DFT results

compound; space group; system; functional; remark; surface energy γ [J m⁻²]
monoclinic Ga2O3 (1 0 0); -; 17.9 Å slab; revPBE+D3(BJ); doubtful: it includes the strain energy of another functional's geometry; 0.85
FeB-type TiSi (1 0 0); Pnma; 16.3 Å slab; PBEsol; doubtful: it includes the strain energy of another functional's geometry; 2.56
GeC5; P3m1; (11-20) surface, 5.5 Å film; PBEsol; -; -1.10
orthorhombic Al6Co (0 1 0); Immm; 5.6 Å slab; PBE; -; 1.21